Computed values

Crystal; System; Method; Remark; Mean static electronic polarizability [Å³]
gaseous InBr3(NHMe2); name: tribromo(dimethylamine)indium; ωB97M-V without VV10//ωB97X-D3(BJ); not checked against measurements; 20.2
gaseous RuClBr2; name: dibromochlororuthenium; ωB97M-V without VV10//ωB97X-D3(BJ); not checked against measurements; 15.3
gaseous TeI; name: tellurium monoiodide; ωB97M-V without VV10//ωB97X-D3(BJ); not checked against measurements; 11.3
gaseous Zn(SiCl3)Cl; name: chloro(trichlorosilyl)zinc; ωB97M-V without VV10//ωB97X-D3(BJ); not checked against measurements; 15.9
gaseous Ir(acac)(cod); name: (acetylacetonato)(1,5-cyclooctadiene)iridium; ωB97M-V without VV10//ωB97X-D3(BJ); not checked against measurements; 29.2
gaseous Mn(O2CH); name: (formato)manganese; ωB97M-V without VV10//ωB97X-D3(BJ); not checked against measurements; 9.41
gaseous MoCp(OH); name: (cyclopentadienyl)(hydroxo)molybdenum; ωB97M-V without VV10//ωB97X-D3(BJ); not checked against measurements; 14.1
gaseous GeEtCl3; name: trichloro(ethyl)germane; ωB97M-V without VV10//ωB97X-D3(BJ); not checked against measurements; 14.3
gaseous SnMeCl2; name: dichloro(methyl)tin; ωB97M-V without VV10//ωB97X-D3(BJ); not checked against measurements; 12.6
gaseous P(NMe2); name: (dimethylamido)phosphorus; ωB97M-V without VV10//ωB97X-D3(BJ); not checked against measurements; 10.1
gaseous FeCl(CO); name: carbonylchloroiron; ωB97M-V without VV10//ωB97X-D3(BJ); not checked against measurements; 9.75
gaseous SnF3I; name: trifluoroiodotin; ωB97M-V without VV10//ωB97X-D3(BJ); not checked against measurements; 10.1